Task: estimate the HSE result for InAl₄Se₇ [Pmn2₁].
Answer: magnitude of the largest In magnetic moment within atomic spheres 0.23 μB